First-principles data

Ru(acac)2* + H* → Ru(acac)* + Hacac* on Ru(0001), Hacac: acetylacetone (enol), acac: acetylacetonate; harmonic transition-state theory on RPBE//rev-vdW-DF2 (remark: the saddle is only one stage's, and another may be higher; DFT didn't follow the whole path); log10 of the forward rate coefficient in s⁻¹ per surface site at 200 °C, for unit coverages of the reactants 1.0; log10 of the forward rate coefficient in s⁻¹ per surface site at 300 °C, for unit coverages of the reactants 3.5; log10 of the forward rate coefficient in s⁻¹ per surface site at 400 °C, for unit coverages of the reactants 5.3; log₁₀(k_−1/s⁻¹), reverse step, per site with θ = 1 for each reacting adsorbate, T = 300 °C -2.4
dissociation of adsorbed (CH<sub>3</sub>)<sub>3</sub>CNH<sub>2</sub> into adsorbed (CH<sub>3</sub>)<sub>3</sub>CNH and H on Mo(111); harmonic transition-state theory on r²SCAN+rVV10//rev-vdW-DF2 (remark: the same calculation in rev-vdW-DF2 missed its lab check on barriers); log10(k<sub>1</sub>/s⁻¹), forward step, T = 200 °C 7.0; log10(k<sub>1</sub>/s⁻¹), forward step, T = 300 °C 7.9; log10(k<sub>1</sub>/s⁻¹), forward step, T = 400 °C 8.6; log₁₀(k_−1/s⁻¹), reverse step, per site with θ = 1 for each reacting adsorbate, T = 300 °C -1.4; base-10 logarithm of the reactive sticking coefficient at 300 °C 0.0
the reaction cod* + O* → cyclo[CCH2CH2CHCHCH2CH2CH]* + OH* on Ir(111), cod: 1,5-cyclooctadiene; harmonic transition-state theory on r²SCAN+rVV10//rev-vdW-DF2 (remark: the same calculation in rev-vdW-DF2 missed its lab check on barriers); log10 of the forward rate coefficient in s⁻¹ per surface site at 200 °C, for unit coverages of the reactants 3.4; log10 of the forward rate coefficient in s⁻¹ per surface site at 300 °C, for unit coverages of the reactants 5.1; log10 of the forward rate coefficient in s⁻¹ per surface site at 400 °C, for unit coverages of the reactants 6.3; log₁₀(k_−1/s⁻¹), reverse step, per site with θ = 1 for each reacting adsorbate, T = 300 °C 3.4
reaction Rh(MeCp)* → Rh* + (MeCp)* on Rh(111); harmonic transition-state theory on rev-vdW-DF2 (remark: this method missed its lab check on barriers; DFT didn't follow the whole path); log10(k<sub>1</sub>/s⁻¹), forward step, T = 200 °C 2.2; log10(k<sub>1</sub>/s⁻¹), forward step, T = 300 °C 3.8; log10(k<sub>1</sub>/s⁻¹), forward step, T = 400 °C 5.0; log₁₀(k_−1/s⁻¹), reverse step, per site with θ = 1 for each reacting adsorbate, T = 300 °C 5.9
CH<sub>3</sub>NH<sub>2</sub>(ads) → CH<sub>2</sub>NH<sub>2</sub>(ads) + H(ads) on CoSi<sub>2</sub>(110) with mixed Co/Si termination; harmonic transition-state theory on rev-vdW-DF2 (remark: this method missed its lab check on barriers); log10(k<sub>1</sub>/s⁻¹), forward step, T = 200 °C 1.1; log10(k<sub>1</sub>/s⁻¹), forward step, T = 300 °C 3.0; log10(k<sub>1</sub>/s⁻¹), forward step, T = 400 °C 4.3; log₁₀(k_−1/s⁻¹), reverse step, per site with θ = 1 for each reacting adsorbate, T = 300 °C 3.9; base-10 logarithm of the reactive sticking coefficient at 300 °C -3.9